DFT results

[DD-PBE0 on r2SCAN+rVV10 geometries] rock-salt SrO supercell with 1 of its 16 Sr atoms replaced by Be, stress-free, space group R3m (remark: not checked against measurements): calculated energy gap = 5.81 eV